Calculated properties

* O vacancy decorated with 2 F near the interface of amorphous HfO2 on amorphous SiO2 (model no. 2), at a depth of 0.3 Å in amorphous HfO2 from interface 1: r2SCAN meta-GGA (remark: one site in one model; shallow levels aren't counted) lowest-formation-energy charge state across the whole amorphous HfO2 band gap 0.00 e